When a (021)-oriented LiSc(CN2)2 surface (Pbcn) is calculated with r²SCAN+rVV10, the E_surf is 0.8 J m⁻². We ran DFT (r2SCAN) on a (20-1)-oriented RhPt2Bi4 surface (C2/m) and found that its E_surf is 0.5 J m⁻². We ran DFT (r2SCAN) on a (010)-oriented Mn3Fe3Ga2 surface (Pmmm) and found that its E_surf is 1.9 J m⁻². When a (121)-oriented HgCd4Te5 surface (I-4) is calculated with r²SCAN+rVV10, the E_surf is 0.4 J m⁻². When the (041) surface of Ti2NbSi (Cmcm) is calculated with DFT (r2SCAN), the E_surf is 2.4 J m⁻². We ran DFT (r2SCAN) on a (31-1)-oriented Ta18AgGe11 surface (C2) and found that its E_surf is 1.9 J m⁻². When a (110)-oriented CsCuO surface (Cmcm) is calculated with r²SCAN+rVV10, the E_surf is 0.3 J m⁻². We ran DFT (r2SCAN) on the (110) surface of MgBeSn2P4 (I-4) and found that its E_surf is 0.9 J m⁻². We ran DFT (r2SCAN) on a (20-21)-oriented ZrOsSi surface (P-62m) and found that its E_surf is 2.3 J m⁻². We ran DFT (r2SCAN) on the (20-3) surface of HoAg16In15Se16S16 (C2) and found that its E_surf is 0.4 J m⁻². When a (110)-oriented MgTa2N4 surface (Cmcm) is calculated with DFT (r2SCAN), the E_surf is 1.6 J m⁻². When a (22-1)-oriented Zn15MoO16 surface (Cm) is calculated with DFT (r2SCAN) (remark: perhaps lowered by a distortion), the E_surf is 0.9 J m⁻². When a (20-21)-oriented YMgGa surface (P-62m) is calculated with r²SCAN+rVV10, the E_surf is 1.4 J m⁻². We ran DFT (r2SCAN) on a (320)-oriented ScGaN2 surface (Pna21) and found that its E_surf is 1.7 J m⁻². We ran r²SCAN+U on a (010)-oriented surface of Y16Mo15O44(AsO4) (P-1) and found that its E_surf is 1.7 J m⁻². We ran DFT (r2SCAN) on a (010)-oriented Sb17S27 surface (P1) and found that its E_surf is 0.1 J m⁻². When the (110) surface of TiWCu (P4/nmm) is calculated with DFT (r2SCAN), the E_surf is 2.5 J m⁻². When the (110) surface of TaNbO4 (I41) is calculated with DFT (r2SCAN), the E_surf is 1.4 J m⁻². We ran DFT (r2SCAN) on a (111)-oriented TiCoRuAl surface (F-43m) (spin polarization neglected) (remark: may be polar) and found that its E_surf is 3.3 J m⁻². We ran r²SCAN+rVV10 on a (01-18)-oriented ScSbSe3 surface (R3m) and found that its E_surf is 0.5 J m⁻². When a (10-10)-oriented SrAg5 surface (P6/mmm) is calculated with DFT (r2SCAN), the E_surf is 0.8 J m⁻². We ran DFT (r2SCAN) on the (111) surface of MgZrGa2 (P4/mmm) and found that its E_surf is 1.2 J m⁻². When a (111)-oriented cubic double perovskite barium zinc tungstate surface is calculated with DFT (r2SCAN) (remark: may be polar), the E_surf is 1.5 J m⁻². When a (111)-oriented V6SiSb surface (Pm-3) is calculated with DFT (r2SCAN), the E_surf is 2.3 J m⁻². We ran DFT (r2SCAN) on the (10-14) surface of MgInGaO4 (R3m) and found that its E_surf is 1.5 J m⁻². When a (21-30)-oriented Hf6NiSb2 surface (P-62m) (spin polarization neglected) is calculated with DFT-PBEsol, the E_surf is 1.9 J m⁻². We ran DFT (r2SCAN) on a (001)-oriented BaMg11Al surface (C2/m) and found that its E_surf is 0.8 J m⁻². We ran DFT (r2SCAN) on a (113)-oriented Nb2Ga3Al3 surface (P-4m2) and found that its E_surf is 1.8 J m⁻². We ran DFT-PBEsol on a (112)-oriented CaPd2Ag surface (I4/mmm) and found that its E_surf is 1.1 J m⁻². When the (001) surface of AlSb15Br48 (Cm) is calculated with r²SCAN+rVV10, the E_surf is 0.1 J m⁻². We ran r²SCAN+rVV10 on a (10-10)-oriented Sc6ZnTe2 surface (P-62m) and found that its E_surf is 1.1 J m⁻². When the (230) surface of Cu2ZnGeTe2S2 (Pmn21) is calculated with DFT (r2SCAN) (remark: perhaps lowered by a distortion), the E_surf is 0.3 J m⁻².